Calculated properties

According to PBEsol ΔSCF on r2SCAN+rVV10 geometries, a C atom (in C5HF6O2; bonded to O and 2 C) of reacted hexafluoroacetylacetone (enol) (split into C5HF6O2 (on Ga and N) and H (on N)) on pristine GaN (101̄0) facet (adsorption density 1.01 nm⁻²) (remark: its lab check passed, but had no case like this; other products may be lower) has a core-level C 1s binding energy (from the vacuum level of the adsorbate-free surface, calibrated to one measured line) of 291.77 eV.

According to PBEsol ΔSCF on r2SCAN+rVV10 geometries, a C atom (in C5H7O2; bonded to O and 2 C; one of 2 alike) of reacted acetylacetone (enol) (split into C5H7O2 (on La) and H (on O)) on clean (0001) surface of hexagonal La₂O₃ (adsorption density 0.83 nm⁻²) (remark: its lab check passed, but had no case like this; other products may be lower; a little less sure, as it converged slowly) has a core-level C 1s binding energy (from the vacuum level of the adsorbate-free surface, calibrated to one measured line) of 291.65 eV.

At the r2SCAN ΔSCF on r2SCAN+rVV10 geometries level, a C atom (bonded to 3 H and Al, and to Ni of the surface) of intact adsorbed AlMe2(OiPr) on clean (010)-oriented NiSi surface (Pnma convention, b shorter than a and c) (adsorption density 0.44 nm⁻²) (remark: its lab check passed, but had no case like this; the thin slab distorts; the surface is metastable, as it has a lower form; at best metastable, as a reacted form is lower) shows a core-level C 1s binding energy (from the Fermi level, calibrated to one measured line) of 283.61 eV.

At the RPBE ΔSCF on r2SCAN+rVV10 geometries level, a C atom (bonded to 3 H and N; one of 4 alike) of intact adsorbed Mo(NtBu)2(NMe2)2 on adsorbate-free Cu(111) (adsorption density 0.67 nm⁻²) (remark: its lab check passed, but had no case like this) shows a core-level C 1s binding energy (from the Fermi level, calibrated to one measured line) of 285.50 eV.